Relaxed structures from a DFT study of anatase TiO2 with 1 B for Ti and 1 interstitial H in 16 formula units; lowest arrangement found, stress-free

They can include metastable forms, forms that only their symmetry keeps from distorting, and reference structures, such as a clean host or a free molecule. Many lattices were held, and may come from another functional. Learned potentials proposed many of the starting structures, and made any amorphous part.

A crystal, started in the anatase structure (1 B, 1 H, 32 O and 15 Ti atoms), loosely relaxed in PBEsol with the lattice free:
49
Lattice="7.5425 0.0481 -0.0636 0.0481 7.5419 -0.0114 -0.079 -0.0142 9.534" pbc="T T T"
Ti 7.542 3.832 -0.045
Ti 3.838 3.862 -0.005
O 3.74 1.932 0.345
O 3.903 5.714 0.33
O 7.537 5.71 0.317
O 0.07 1.885 0.393
O 3.802 0.059 1.931
O 3.866 3.825 1.929
O 7.549 3.813 1.91
O 0.012 0.008 1.965
Ti 3.796 1.938 2.304
Ti -0.008 1.878 2.364
Ti 0.171 5.66 2.388
Ti 3.782 5.724 2.398
O 1.96 5.661 2.463
O 5.671 1.915 2.722
O 1.906 1.922 2.759
O 5.773 5.71 2.793
O 3.791 2.06 4.306
O 3.819 5.857 4.298
O 0.024 1.853 4.352
O 0.196 5.603 4.441
Ti 1.934 1.96 4.678
Ti 5.692 1.958 4.713
Ti 5.607 5.735 4.655
H 2.842 6.961 4.737
O 2.13 0.107 5.133
O 5.676 0.074 5.111
O 5.714 3.842 5.109
O 1.704 3.84 5.154
B 1.132 5.099 5.286
O 1.546 5.635 6.516
O 1.824 1.905 6.724
O 5.524 1.953 6.674
O 5.667 5.72 6.709
Ti 1.78 0.008 7.098
Ti 5.566 0.056 7.077
Ti 5.619 3.85 7.074
Ti 1.857 3.708 7.233
O 7.471 0.123 7.462
O 7.477 3.776 7.506
O 3.702 3.9 7.491
O 3.727 7.497 7.478
O 1.865 7.475 9.043
O 5.591 0.096 9.056
O 5.602 3.748 9.071
O 1.842 3.819 9.126
Ti -0.069 -0.015 9.526
Ti 3.717 0.018 9.486

A crystal, started in the anatase structure (1 B, 1 H, 32 O and 15 Ti atoms), loosely relaxed in PBEsol with the lattice free:
49
Lattice="7.558 -0.0026 -0.0158 -0.0026 7.537 0.0592 -0.0195 0.0735 9.5318" pbc="T T T"
Ti 7.536 3.802 0.044
Ti 7.548 7.529 0.071
O 3.822 1.894 0.402
O 7.508 1.886 0.439
O 3.72 5.674 0.4
O 0.048 5.66 0.477
O 3.851 3.767 1.967
O 7.447 3.775 2.023
O 3.638 7.543 2.044
O 0.097 7.507 2.082
Ti 3.813 5.695 2.292
Ti 0 1.884 2.408
Ti 3.773 1.917 2.4
Ti 7.528 5.648 2.541
O 5.662 1.787 2.803
O 1.881 1.973 2.78
O 5.597 5.711 2.793
O 1.924 5.307 2.994
B 2.457 4.949 4.234
O 0.002 1.944 4.4
O 3.776 2.044 4.35
O 3.653 5.63 4.407
O 7.426 5.769 4.386
Ti 1.894 2.015 4.8
Ti 5.669 1.953 4.774
Ti 5.696 5.728 4.822
H 2.784 7.054 4.859
O 1.982 3.994 5.084
O 2.098 0.13 5.177
O 5.528 0.074 5.171
O 5.646 3.834 5.189
O 1.756 2.05 6.661
O 5.683 1.95 6.756
O 5.614 5.725 6.793
O 1.875 5.771 7.047
Ti 5.631 0.062 7.157
Ti 5.651 3.826 7.168
Ti 1.844 3.953 7.201
Ti 1.819 7.554 7.212
O 7.513 0.089 7.544
O 3.745 0.168 7.559
O 3.752 3.797 7.566
O 7.518 3.874 7.58
O 1.849 0.16 9.132
O 5.641 3.887 9.149
O 1.858 3.807 9.157
O 5.636 7.572 9.204
Ti 3.727 0.13 9.478
Ti 3.755 3.826 9.516

A crystal, started in the anatase structure (1 B, 1 H, 32 O and 15 Ti atoms), loosely relaxed in PBEsol with the lattice free:
49
Lattice="7.5419 -0.0059 0.0349 -0.0059 7.5742 -0.008 0.0434 -0.0099 9.5147" pbc="T T T"
Ti 3.765 7.55 0.009
O 0.057 1.854 0.337
O 3.879 5.639 0.373
O 7.419 5.631 0.411
O 3.48 1.9 0.565
B 3.024 2.427 1.779
O 0.088 3.744 1.94
O 3.515 3.707 1.926
O 0.019 7.525 1.948
O 3.645 7.404 1.997
H 2.991 0.453 2.444
Ti 7.452 1.844 2.423
Ti 3.742 5.549 2.424
Ti 7.513 5.627 2.367
O 2.145 1.828 2.634
O 5.709 1.876 2.782
O 5.633 5.546 2.766
O 1.855 5.642 2.782
O 0.132 1.823 4.243
O 3.76 5.604 4.343
O 7.519 5.673 4.372
Ti 5.608 1.846 4.641
O 3.807 1.879 4.65
Ti 1.836 5.662 4.75
Ti 2.004 1.871 4.783
Ti 5.647 5.65 4.786
O 5.737 3.739 5.144
O 1.857 3.768 5.14
O 1.913 7.532 5.145
O 5.669 7.531 5.144
O 5.772 1.843 6.749
O 1.86 1.862 6.738
O 5.627 5.644 6.731
O 1.94 5.654 6.723
Ti 5.725 3.687 7.061
Ti 1.876 3.764 7.097
Ti 1.895 7.533 7.124
Ti 5.683 7.557 7.109
O 3.808 3.725 7.488
O 7.562 3.809 7.533
O 3.795 0.025 7.571
O 7.554 7.479 7.556
O 5.681 3.617 9.121
O 1.907 3.826 9.062
O 1.905 7.445 9.104
O 5.654 0.073 9.155
Ti 3.862 3.834 9.374
Ti 0.056 3.723 9.503
Ti 7.569 7.533 9.54

A crystal, started in the anatase structure (1 B, 1 H, 32 O and 15 Ti atoms), relaxed in PBEsol with the lattice free:
49
Lattice="7.5502 0.0483 0.0015 0.0483 7.5257 0.0564 0.002 0.0701 9.5478" pbc="T T T"
Ti 3.78 0.045 0.036
Ti 3.796 3.832 0.062
O 7.507 1.942 0.434
O 0.088 5.667 0.44
O 3.848 1.931 0.47
O 3.735 5.695 0.498
O 7.514 3.81 1.998
O 3.882 3.817 2.051
O 0.173 7.53 2.067
O 3.73 7.549 2.091
Ti 0.044 1.91 2.431
Ti 3.811 1.93 2.427
Ti 7.523 5.733 2.351
Ti 3.813 5.686 2.543
O 5.703 1.849 2.843
O 1.925 1.982 2.806
O 5.722 5.73 2.818
O 1.875 5.357 3.053
B 1.327 4.953 4.278
O 0.052 1.99 4.401
O 3.817 2.028 4.41
O 0.075 5.51 4.408
O 3.907 5.943 4.419
Ti 1.949 1.997 4.829
Ti 5.714 2.009 4.813
Ti 5.67 5.783 4.864
H 2.846 6.983 4.886
O 1.849 4.012 5.123
O 2.094 0.106 5.195
O 5.79 0.126 5.217
O 5.656 3.882 5.23
O 1.881 2.049 6.694
O 5.672 1.999 6.799
O 5.687 5.768 6.823
O 1.925 5.78 7.09
Ti 5.67 0.118 7.206
Ti 5.664 3.87 7.213
Ti 1.906 3.973 7.22
Ti 1.959 7.576 7.237
O 0.016 0.142 7.591
O 3.798 0.16 7.603
O 3.794 3.859 7.62
O 7.559 3.887 7.609
O 1.907 0.19 9.173
O 1.907 3.813 9.191
O 5.676 3.941 9.19
O 5.724 7.597 9.242
Ti 0.037 0.12 9.531
Ti 7.568 3.876 9.565

A crystal, started in the anatase structure (1 B, 1 H, 32 O and 15 Ti atoms), relaxed in r2SCAN+rVV10 with the lattice free:
49
Lattice="7.5597 0.0406 0.0016 0.0406 7.5364 0.0536 0.002 0.0668 9.515" pbc="T T T"
Ti 3.783 0.037 0.037
Ti 3.803 3.836 0.064
O 7.51 1.94 0.427
O 0.096 5.68 0.433
O 3.86 1.928 0.465
O 3.727 5.699 0.487
O 7.505 3.814 1.995
O 3.898 3.82 2.052
O 0.181 7.547 2.064
O 3.709 7.554 2.091
Ti 7.531 5.742 2.344
Ti 0.04 1.918 2.421
Ti 3.813 1.928 2.416
Ti 3.809 5.689 2.544
O 5.707 1.837 2.828
O 1.924 2.008 2.787
O 5.73 5.761 2.8
O 1.872 5.36 3.038
B 1.329 4.956 4.263
O 0.049 1.996 4.39
O 3.816 2.005 4.402
O 0.082 5.507 4.399
O 3.914 5.902 4.414
Ti 1.946 2.011 4.81
Ti 5.717 1.995 4.797
Ti 5.678 5.775 4.844
H 2.787 7.023 4.857
O 1.856 4.015 5.097
O 2.046 0.1 5.155
O 5.797 0.111 5.194
O 5.663 3.871 5.204
O 1.892 2.046 6.672
O 5.678 1.988 6.782
O 5.697 5.763 6.804
O 1.924 5.782 7.07
Ti 5.677 0.104 7.181
Ti 5.671 3.864 7.185
Ti 1.909 3.974 7.197
Ti 1.952 7.576 7.207
O 0.016 0.138 7.56
O 3.802 0.145 7.567
O 3.799 3.858 7.589
O 7.57 3.878 7.576
O 1.91 0.197 9.14
O 1.909 3.806 9.166
O 5.684 3.945 9.162
O 5.724 7.594 9.215
Ti 0.038 0.123 9.498
Ti 7.576 3.876 9.533

A crystal, started in the anatase structure (1 B, 1 H, 32 O and 15 Ti atoms), relaxed in LDA with the lattice free:
49
Lattice="7.4877 0.0495 0.0039 0.0495 7.4674 0.0531 0.005 0.066 9.456" pbc="T T T"
Ti 3.747 0.048 0.036
Ti 3.759 3.801 0.059
O 7.436 1.93 0.431
O 0.09 5.624 0.431
O 3.82 1.919 0.459
O 3.693 5.653 0.496
O 3.854 3.789 2.036
O 7.453 3.786 1.986
O 0.182 7.472 2.048
O 3.699 7.496 2.073
Ti 7.462 5.687 2.333
Ti 0.046 1.893 2.404
Ti 3.786 1.915 2.405
Ti 3.773 5.641 2.513
O 5.66 1.83 2.812
O 1.911 1.971 2.777
O 5.671 5.688 2.796
O 1.863 5.314 3.023
B 1.321 4.914 4.244
O 0.053 1.974 4.363
O 3.79 2.012 4.371
O 0.076 5.468 4.373
O 3.862 5.913 4.386
Ti 1.932 1.961 4.78
Ti 5.667 1.995 4.77
Ti 5.624 5.74 4.817
H 2.86 6.89 4.833
O 2.093 0.096 5.136
O 1.838 3.971 5.077
O 5.748 0.124 5.166
O 5.61 3.854 5.174
O 1.865 2.022 6.637
O 5.625 1.984 6.737
O 5.642 5.724 6.761
O 1.907 5.734 7.009
Ti 5.628 0.117 7.138
Ti 5.622 3.842 7.145
Ti 1.895 3.943 7.137
Ti 1.947 7.528 7.156
O 0.018 0.141 7.513
O 3.769 0.158 7.527
O 3.763 3.825 7.542
O 7.5 3.852 7.531
O 1.893 0.189 9.086
O 1.893 3.78 9.106
O 5.631 3.919 9.105
O 5.68 7.53 9.158
Ti 0.039 0.115 9.441
Ti 7.509 3.847 9.473
